crystal  symmetry  system  method  remark  result
orthorhombic cesium gold bromide Cs₃Au₂Br  Immm  at 2 GPa  PET-OMat-S (machine-learned potential)  -  softest optical mode frequency at q = 0 (negative if unstable) 16.25 cm⁻¹
orthorhombic yttrium molybdenum nitride YMoN₃  Ama2  +1.5% biaxial strain in the (010) plane  PBEsol  -  softest optical mode frequency at q = 0 (negative if unstable) 57.18 cm⁻¹
trigonal rubidium lithium tin chloride RbLiSnCl₆  P312  +1.6% biaxial strain in the (0001) plane  PET-OMat-S+D3(BJ) (machine-learned potential)  -  softest optical mode frequency at q = 0 (negative if unstable) 42.06 cm⁻¹
trigonal cesium potassium sodium antimonide CsKNaSb  P3̄m1  -3% uniaxial strain along [11-20]  PBEsol  -  softest optical mode frequency at q = 0 (negative if unstable) 35.38 cm⁻¹
Cd2GeS4  I-4  on the lattice of Cd2GeSe4  HSE06  -  softest optical mode frequency at q = 0 (negative if unstable) 64.44 cm⁻¹
hexagonal ordered CaSe₀.₅Te₀.₅  P6̄m2  -  PET-OMAD-S (machine-learned potential)  -  softest optical mode frequency at q = 0 (negative if unstable) 67.00 cm⁻¹
Hg2AlBiO6  R3  on the lattice of Cd2AlBiO6  PBEsol  -  softest optical mode frequency at q = 0 (negative if unstable) 61.98 cm⁻¹
tetragonal lanthanum oxytelluride  I4/mmm  -  r2SCAN  -  softest optical mode frequency at q = 0 (negative if unstable) 72.57 cm⁻¹; κl,avg (300 K) 8.647 W/m·K; 300 K lattice thermal conductivity (LTC) transverse to the c axis 10.69 W/m·K; c-axis lattice thermal conductivity at 300 K 4.552 W/m·K; mean phonon thermal conductivity κph at 300 K, excluding phonon-isotope scattering 8.886 W/m·K
WGe2  I4/mmm  -1% uniaxial strain along [110]  HSE06  -  softest optical mode frequency at q = 0 (negative if unstable) 165.9 cm⁻¹
LiIn2SbTe2  I-4m2  +1.5% biaxial strain in the (110) plane, other dimensions held  PET-OMAD-S (machine-learned potential)  -  softest optical mode frequency at q = 0 (negative if unstable) 41.02 cm⁻¹
trigonal strontium hafnium lead oxide Sr₃Hf₂PbO₉  P3̄m1  -  PBEsol  -  softest optical mode frequency at q = 0 (negative if unstable) -151.7 cm⁻¹; direction-averaged optical dielectric constant 4.641; direction-averaged n(0) 2.154; double refraction (ne − no) -0.003
rhombohedral ordered In₀.₆Al₀.₄As₀.₂Sb₀.₈  R3m  at 1 GPa  r2SCAN  -  softest optical mode frequency at q = 0 (negative if unstable) 28.46 cm⁻¹
NbZrGe2As2  P4mm  on the lattice of HfZrGe2As2  HSE06  -  softest optical mode frequency at q = 0 (negative if unstable) 71.64 cm⁻¹
tetragonal TlK₄CuO₂S  P4/mmm  -  LDA  -  softest optical mode frequency at q = 0 (negative if unstable) -45.25 cm⁻¹
tetragonal intermetallic ScAgGa₂  P4/mmm  -  r2SCAN  -  softest optical mode frequency at q = 0 (negative if unstable) 102.2 cm⁻¹
trigonal ordered In₀.₂₅Al₀.₇₅Sb₀.₅P₀.₅  P3m1  -  LDA  -  softest optical mode frequency at q = 0 (negative if unstable) 38.77 cm⁻¹
orthorhombic intermetallic Ag₅Zn  Pmmm  -  PBEsol  -  softest optical mode frequency at q = 0 (negative if unstable) 41.99 cm⁻¹
hexagonal intermetallic Ag₅In  P6̄2m  -  PBEsol  -  softest optical mode frequency at q = 0 (negative if unstable) 69.83 cm⁻¹
MgCu2Ga  P4/mmm  +3.6% shear strain between [100] and [001]  HISS  -  softest optical mode frequency at q = 0 (negative if unstable) 81.63 cm⁻¹
BeZn5Se6  P3m1  -  r2SCAN  -  softest optical mode frequency at q = 0 (negative if unstable) 34.83 cm⁻¹; direction-averaged optical dielectric constant 6.154; direction-averaged n(0) 2.481; double refraction (ne − no) 0.037
Cu3Au-type Ni₃Sn  -  +1.6% uniaxial strain along [001]  PET-OMAD-S (machine-learned potential)  -  softest optical mode frequency at q = 0 (negative if unstable) 141.7 cm⁻¹
hexagonal intermetallic NbPtZn  P6̄m2  -  HISS  -  softest optical mode frequency at q = 0 (negative if unstable) 82.02 cm⁻¹
Cd5Se3Te2  Imm2  -1.6% biaxial strain in the (010) plane  bond-order (force field)  -  softest optical mode frequency at q = 0 (negative if unstable) 38.49 cm⁻¹
trigonal strontium lanthanum silver silicide SrLaAg₂Si₂  P3̄m1  on the lattice of SrLaAg2Ge2  PBEsol  doubtful: it relaxed to a cell whose proportions differ from the given one's by over 8%  softest optical mode frequency at q = 0 (negative if unstable) 74.13 cm⁻¹
NaLiTa2S4  P-3m1  -1.5% biaxial strain in the (0001) plane, other dimensions held  PET-OMAD-S (machine-learned potential)  -  softest optical mode frequency at q = 0 (negative if unstable) 45.71 cm⁻¹
ZrGeO4  I41/a  -1.5% biaxial strain in the (001) plane  PBEsol  -  softest optical mode frequency at q = 0 (negative if unstable) 158.1 cm⁻¹
Ge2P2Te5  P-3m1  on the lattice of Ge2As2Te5  r2SCAN+rVV10  -  softest optical mode frequency at q = 0 (negative if unstable) -126.9 cm⁻¹
tetragonal intermetallic Li₂AuCu₃  P4/mmm  -  PBEsol  -  softest optical mode frequency at q = 0 (negative if unstable) 94.48 cm⁻¹
cubic strontium palladium fluoride SrPdF₆  Fm3̄m  -  SevenNet-l3i5 (machine-learned potential)  -  softest optical mode frequency at q = 0 (negative if unstable) -71.19 cm⁻¹
hexagonal BaCdBO₃F  P6̄  -  r2SCAN  -  softest optical mode frequency at q = 0 (negative if unstable) 81.55 cm⁻¹; direction-averaged optical dielectric constant 2.988; direction-averaged n(0) 1.729; double refraction (ne − no) -0.059
Pb7S5SeTe  R3m  -  r2SCAN  -  softest optical mode frequency at q = 0 (negative if unstable) 11.70 cm⁻¹
Nb3Ta2Mo  Amm2  -  PET-OMat-S (machine-learned potential)  -  softest optical mode frequency at q = 0 (negative if unstable) 108.7 cm⁻¹